Calculated properties

initially clean Cu(111) surface with H at a coverage of 6.1 × 10¹⁴ cm⁻², recoil ejection of Cu from the surface, outward normal recoil of Cu (9 Cu-Cu, 2 Cu-H surface bonds, depth 0.94 Å below the top atom), cell area 0.66 nm², 0 K | r²SCAN | pre-kick average length of its Cu-Cu surface bonds 2.55 Å | average Cu-H bond length to the surface before the kick 1.73 Å | q_Bader of the kicked Cu (before the kick) 0.17 e | average Bader charge on the bonded Cu neighbours prior to recoil 0.05 e | average Bader charge on the bonded H neighbours prior to recoil -0.27 e